When a neutral Si-on-Sn antisite (Si(Sn)) in SnSi₄ in Cm, monoclinic (30-atom supercell, Sn-rich conditions) is calculated with HSE06 (remark: doubtful: it includes the strain energy of another functional's geometry), the E_form is -0.4 eV.

We ran HSE06 on a neutral Ga-on-Rh antisite (next to 4 Ga, 1 Ge and 8 Rh) in Rh5Ga2Ge in Pbam (32-atom cell, from the pure elements) (remark: doubtful: it includes the strain energy of another functional's geometry) and found that its E_form is -0.2 eV.

We ran r2SCAN+D3(BJ) on a neutral Se vacancy defect (Vac(Se)) in As₃Se₂ in R-3m, rhombohedral (35-atom supercell, As-rich conditions) and found that its E_form is -0.1 eV.

We ran r²SCAN on a neutral H interstitial in Ti3Zn2N in P4132 (24-atom cell, from the pure elements) and found that its E_form is -0.3 eV.

We ran PBEsol on a neutral P-on-Sb antisite (P(Sb)) (next to 4 Ga) in Ga₃AlP₂Sb₂ in Pm, monoclinic (32-atom cell, chemical potentials of the pure elements) and found that its E_form is -0.6 eV.

When a neutral Yb-on-Bi antisite in Yb4Bi3 in I-43d (28-atom cell, Yb-rich) is calculated with PBEsol (remark: doubtful), the E_form is 1.1 eV.

When a neutral Nb vacancy defect (Vac(Nb)) in NbIr₇ in Fm-3m, cubic (32-atom supercell, Nb-rich conditions) is calculated with r²SCAN (remark: doubtful), the E_form is 2.9 eV.

We ran rMS-RPBEl on a neutral Sc vacancy defect (Vac(Sc)) in ScHfAg₄ in P4/mmm, tetragonal (24-atom cell, chemical potentials of the pure elements) and found that its E_form is 2.8 eV.

When a neutral H interstitial defect (Hᵢ) in Mg₂CdZn₂O₅ in R-3m, rhombohedral (40-atom cell, chemical potentials of the pure elements) is calculated with r²SCAN, the E_form is 2.4 eV.

When a neutral Al-on-Cu antisite (Al(Cu)) in Sr₂Cu₃Al₆ in P31m, trigonal (33-atom cell, chemical potentials of the pure elements) is calculated with HSE06 (remark: doubtful: it includes the strain energy of another functional's geometry), the E_form is 0.1 eV.

We ran HSE06 on a neutral Ga vacancy in Zr6FeGa2 in P-62m (27-atom cell, from the pure elements) (remark: doubtful: it includes the strain energy of another functional's geometry) and found that its E_form is 3.2 eV.

When a neutral O interstitial in MgCd2Zn4O7 in Cm (42-atom cell, from the pure elements) is calculated with PBEsol, the E_form is 1.1 eV.

When a neutral Se-on-Te antisite (Se(Te)) (site 1 of 4) in Hf₃Zr₂Se₆Te₄ in P3m1, trigonal (45-atom cell, chemical potentials of the pure elements) is calculated with rVV10, the E_form is -0.8 eV.

We ran PBEsol on a neutral H interstitial defect (Hᵢ) in Pb₂Sn₂SeTe₃ in R-3m, rhombohedral (32-atom cell, chemical potentials of the pure elements) and found that its E_form is 1.2 eV.

We ran PBEsol on the neutral Cs self-interstitial (Csᵢ) in Cs₂SiH₆ in P-3m1, trigonal (54-atom cell, chemical potentials of the pure elements) and found that its E_form is 4.1 eV.

We ran r²SCAN on a neutral Ti vacancy (next to 4 Ge and 6 Si) in Ti3TaGe2Si6 in C222 (48-atom cell, from the pure elements) and found that its E_form is 3.6 eV.

When a neutral Fr vacancy (8-fold site) in Fr2AsP2 in Fmmm (30-atom cell, from the pure elements) is calculated with vdW-DF2 (remark: doubtful: it includes the strain energy of another functional's geometry), the E_form is 1.5 eV.

When a neutral Pt vacancy defect (Vac(Pt)) (next to 4 Fe, 6 Ni and 2 Pt) in Fe₂Pt₃Ni₃ in F222, orthorhombic (32-atom cell, chemical potentials of the pure elements) is calculated with PBEsol (remark: doubtful: it relaxed to a cell whose proportions differ from the given one's by over 8%), the E_form is 2.2 eV.

When a neutral Cu vacancy defect (Vac(Cu)) (11-fold site) in Ni₂Cu₇ in P-62m, hexagonal (27-atom supercell, Ni-rich conditions) is calculated with HSE06 (remark: doubtful: it includes the strain energy of another functional's geometry), the E_form is 0.7 eV.

When a neutral Mo-on-W antisite (Mo(W)) (next to 4 Mo and 4 W) in W₃Mo in Fm-3m, cubic (32-atom supercell, Mo-rich conditions) is calculated with HSE06 (remark: doubtful: it includes the strain energy of another functional's geometry), the E_form is 0.0 eV.

When a neutral Hg vacancy defect (Vac(Hg)) (site 2 of 2) in Cd₄Hg₂Se₃Te₃ in Pm, monoclinic (24-atom cell, chemical potentials of the pure elements) is calculated with optB88-vdW (remark: doubtful: it includes the strain energy of another functional's geometry), the E_form is 1.1 eV.

When a neutral Th vacancy in ThIrSi3 in I4mm (25-atom cell, from the pure elements) is calculated with HSE06 (remark: doubtful: it includes the strain energy of another functional's geometry), the E_form is 4.1 eV.

We ran r²SCAN on the neutral La self-interstitial (Laᵢ) in Mg₂La₂Sb₂N in I4/mmm, tetragonal (35-atom cell, chemical potentials of the pure elements) and found that its E_form is 3.3 eV.

When a neutral Pd vacancy defect (Vac(Pd)) (site 1 of 4) in LaY₂Pd₉ in P4/mmm, tetragonal (24-atom cell, chemical potentials of the pure elements) is calculated with PBEsol, the E_form is 1.3 eV.

We ran r2SCAN+rVV10 on a neutral Mo-on-Ta antisite (Mo(Ta)) (next to 4 Mo and 4 Ta) in Ta₃Mo in Fm-3m, cubic (32-atom supercell, Ta-rich conditions) (remark: doubtful: it includes the strain energy of another functional's geometry) and found that its E_form is 0.1 eV.

We ran PBEsol on a neutral Cr vacancy defect (Vac(Cr)) (14-fold site) in Ta₁₃Cr₃ in Amm2, orthorhombic (32-atom supercell, Ta-rich conditions) and found that its E_form is 3.1 eV.

When a neutral H interstitial defect (Hᵢ) in V₃Co₁₃ in Amm2, orthorhombic (32-atom supercell, V-rich conditions) is calculated with PET-OMat-S (machine-learned potential), the E_form is -0.1 eV.

We ran LDA on a neutral Sc-on-Bi antisite (Sc(Bi)) in Sc₂Cu₂Bi in P4/mbm, tetragonal (30-atom cell, chemical potentials of the pure elements) (remark: doubtful: it includes the strain energy of another functional's geometry) and found that its E_form is 0.9 eV.

When a neutral H interstitial defect (Hᵢ) in Ca₂NbPt₃Ge₄ in P-4m2, tetragonal (30-atom cell, chemical potentials of the pure elements) is calculated with optB88-vdW (remark: doubtful: it includes the strain energy of another functional's geometry), the E_form is 0.3 eV.

We ran HSE06 on a neutral Be-on-As antisite (Be(As)) (8-fold site) in RbBe₄As₃ in P4/mmm, tetragonal (64-atom cell, chemical potentials of the pure elements) (remark: doubtful: it includes the strain energy of another functional's geometry) and found that its E_form is 3.2 eV.

We ran vdW-DF3-opt2 on a neutral Zn-on-Ga antisite (Zn(Ga)) in SrCa₂Zn₂Ga₂ in R-3m, rhombohedral (28-atom cell, chemical potentials of the pure elements) (remark: doubtful: it includes the strain energy of another functional's geometry) and found that its E_form is 0.5 eV.

When a neutral Kr interstitial in H4CoO2Br2 in C2/m (27-atom cell, from the pure elements) is calculated with PBEsol, the E_form is 1.4 eV.